DFT results

Crystal & Symmetry & Functional & Theoretical energy band gap [eV] \\
\hline
TaRh2Cu & Fm-3m & HISS+SOC & 0.00 \\
Sc$_{3}$Tl$_{2}$InSe$_{6}$ & No. 12 & HISS & 0.95 \\